First-principles data

Compound	Space group	Theory	Cell volume per atom [Å³ per atom]
rhombohedral Pd2Te3	R-3c	r²SCAN	25